| formula | space group | system | functional | remark | lowest Xe ion impact energy that can deliver the threshold recoil for any residual damage [eV] | minimum incident electron energy to transfer the threshold displacement energy (any surviving defect) [keV] |
|---|---|---|---|---|---|---|
| gallium antimonide (GaSb) | #216 | recoil event initiated on the antimony sublattice, struck atom bonded to 4 Ga, 144 atoms per cell, 0 K, momentum transfer along [0.32 -0.48 1], 26° off the direction to a bonded atom, Ga lying 2.4 Å downrange at a lateral offset of 1.2 Å | r2SCAN molecular dynamics | not checked against measurements; from the kinematics of one head-on collision with a free atom | 11.4 | 442 |
| ordered In0.5Ga0.5As | - | recoil event initiated on the indium sublattice, near-[100] kick (about 3° off) in CuAu-ordered zinc blende, 144-atom cell, T = 0 K, struck atom bonded to 4 As, 56° from the nearest bond, line passing 1.9 Å from the As atom 4.5 Å ahead | r2SCAN molecular dynamics | not checked against measurements; from the kinematics of one head-on collision with a free atom | 18.1 | 595 |